DFT results

Calculations on monoclinic YClBr2 [C2/m] with r²SCAN+D3(BJ) (remark: doubtful) yield an electron band mass of 1.33 m0.
Calculations on BaMgGe [Pnma] with r2SCAN meta-GGA (remark: doubtful: the gap is so narrow that the bands may be inverted) yield an electron band mass of 0.46 m0.
Calculations on monoclinic SnPt3S4Se4 [Cm] with r²SCAN+D3(BJ) yield an electron band mass of 0.43 m0.
With HISS, we obtain for an atomically thin sheet of monoclinic AsS2 [C2] (2-layer stack) an electron band mass of 0.90 m0.
With r2SCAN meta-GGA, we obtain for monoclinic Al4GaP2As3 [Cm] (remark: doubtful) an electron band mass of 0.33 m0.
Calculations on an atomically thin sheet of hexagonal PbAt2 [P6_3mc] (thickness 1 layer) with SCAN yield an electron band mass of 0.20 m0.
With HSE06+D3(BJ), we obtain for an atomically thin sheet of orthorhombic GeAs2 [Pbam] (thickness 1 layer) an electron band mass of 0.21 m0.
With mBJ, we obtain for AlBiTaNbO8 [P2] (remark: doubtful) an electron band mass of 2.62 m0.